Simulation summary

Cd2SeS [P3m1] was studied in HSE06, where its theoretical least direct gap equals 1.73 eV and its theoretical band gap with spin-orbit coupling equals 1.62 eV.
Within r²SCAN, the (10-12) surface of W2GaC [P63/mmc] is found to have a surface energy of 1.89 J/m².
Within r²SCAN, Ag2MnSiSe4 [Pmn21] is found to have a density of 5.15 g/cm³, an energy above competing phases of 13 meV/atom and a cohesive energy of 3.45 eV/atom.
Within Meep, on r2SCAN+rVV10, AsSb₂Te [R-3m, no. 166] is found to have a wire grid's extinction ratio at 248 nm of 5.5 dB and a wire grid's transmittance at 248 nm of 34 %.
Within r²SCAN, HInO₄Se(011) surface [P-1, no. 2] is found to have a surface energy of 0.39 J/m².
Ca2CuGe2 [C2/m] was studied in r²SCAN, where its ratio of the second-greatest to the greatest of the three principal plasma energies equals 0.81, its share of sunlight that a flat surface absorbs equals 55 %, its transmittance of daylight through a film 200 nm thick equals 0.00 %, its plasmonic quality −ε1/ε2 at 555 nm equals 0.00, its reflectance at 555 nm equals 45 % and its contrast of the reflectance between polarisations at 555 nm equals 16 points.
NaNbO(P2O7) [P21/c] was studied in G0W0@r2SCAN (with r2SCAN's spin-orbit coupling added), where its theoretical least direct gap by G0W0 with spin-orbit coupling equals 6.53 eV and its theoretical excess of the least direct gap over the band gap by G0W0 with spin-orbit coupling equals 0.00 eV.
layered perovskite MoO₄Sr₂(001) surface [I4/mmm, no. 139] was studied in r²SCAN, where its work function equals 1.68 eV.
1T-molybdenum disulfide was studied in G0W0@r2SCAN, where its lifetime of holes at 2 eV by G0W0 equals 5.3 fs and its inelastic mean free path of holes at 2 eV by G0W0 equals 2.8 nm.
Ga₃La₂Pt₄ [Cmce, no. 64] was studied in r²SCAN, where its shear modulus equals 30 GPa and its Young's modulus equals 83 GPa.
Within r²SCAN, Ga2GeTe [I-42d] is found to have a volume of 26.5 Å³ per atom.
The (11-20) surface of In6Si2O7 [P-3] was studied in r²SCAN, where its surface energy equals 0.32 J/m².
Within rev-vdW-DF2, AsInS [Pnma, no. 62] (remark: with a line 94% as strong at 191 cm⁻¹) is found to have a strongest Raman line above 50 cm⁻¹ of 62 cm⁻¹.
CaNi₄Sb₂ [I4/mcm, no. 140] was studied in r2SCAN, with independent particles, where its film's extinction coefficient k at 365 nm equals 2.08 and its film's refractive index n at 365 nm equals 2.35.
Within rev-vdW-DF2, HfSb [Cmcm] is found to have a volume of 22.7 Å³ per atom.
Rh₂Sn₃ [P6₃/mmc, no. 194] was studied in Ziman's formula (on r2SCAN's electron-phonon coupling, with PBEsol's spin-orbit correction), where its rise of the phonon-limited resistivity with temperature at 300 K in r2SCAN, with any correction for spin-orbit coupling equals 0.347 % per K.
Within r2SCAN+rVV10, InSbSe [Pm, no. 6] is found to have a lattice thermal conductivity along a at 300 K by the Boltzmann equation in r2SCAN of 1.99 W/(m K), a lattice thermal conductivity along b at 300 K by the Boltzmann equation in r2SCAN of 7.03 W/(m K), a lattice thermal conductivity along c at 300 K by the Boltzmann equation in r2SCAN of 0.98 W/(m K), a free path beyond which half of the heat is carried at 300 K by the Boltzmann equation in r2SCAN of 36.2 nm, a mean lattice thermal conductivity with one isotope of each element at 300 K by the Boltzmann equation in r2SCAN of 3.33 W/(m K) and a share of the heat-carrying phonons' scattering that is by four-phonon collisions at 300 K by the Boltzmann equation in r2SCAN of 13.3 %.
Ti2VPd [P4/mmm] was studied in r²SCAN, where its volume equals 15.4 Å³ per atom.
Sr4BiAsO [I4mm] was studied in AMSET without the carriers' screening of phonons (r2SCAN's bands fitted to HSE06's, with spin-orbit coupling), where its mobility of holes at 600 K by AMSET equals 18 cm²/(V s), its peak power factor with holes at 600 K by AMSET equals 4.0 μW/(cm K²), its Seebeck coefficient with 10¹⁹ holes per cm³ at 600 K by AMSET equals 312 μV/K, its peak figure of merit with holes at 600 K for an assumed lattice equals 0.21, its mobility of holes at 600 K by AMSET along the second-best axis equals 26 cm²/(V s) and its rate at which polar phonons scatter holes in the pure crystal at 600 K equals 238.5 per ps.
CsN₂V [Fd-3m, no. 227] was studied in r²SCAN, where its volume equals 18.0 Å³ per atom.
Within Boltzmann equation in r2SCAN+rVV10, BeCd₄Te₅ [I-4, no. 82] is found to have a share of the lattice thermal conductivity that is tunnelling between modes at 300 K by the Boltzmann equation in r2SCAN of 2.53 %, a ratio of the lattice thermal conductivity in r2SCAN with dispersion forces at 300 K in the best direction to that in the worst of 1.16, a lattice thermal conductivity in r2SCAN with dispersion forces at 300 K in the worst direction of 3.26 W/(m K), a mean width of the phonons, as a share of their frequency, in r2SCAN with dispersion forces at 300 K of 1.4 % and a mean lattice thermal conductivity at 300 K by the Boltzmann equation in r2SCAN of 3.62 W/(m K).
chalcopyrite GeSb₂Zn was studied in Boltzmann equation in r2SCAN+rVV10, where its share of the lattice thermal conductivity that is tunnelling between modes at 300 K by the Boltzmann equation in r2SCAN equals 0.84 %, its ratio of the best direction's lattice thermal conductivity to the worst's at 300 K by the Boltzmann equation in r2SCAN equals 1.04, its lattice thermal conductivity in its worst direction at 300 K by the Boltzmann equation in r2SCAN equals 16.29 W/(m K), its mean width of the phonons, as a share of their frequency, at 300 K by the Boltzmann equation in r2SCAN equals 0.63 % and its mean lattice thermal conductivity at 300 K by the Boltzmann equation in r2SCAN equals 16.76 W/(m K).
Within r2SCAN+rVV10, CaCd₃Se₄(001) surface [I-42m, no. 121] is found to have a surface energy of 0.57 J/m².
Ba6CuAg [P-31c] was studied in r²SCAN, where its net magnetic moment equals 0.00 μB per atom.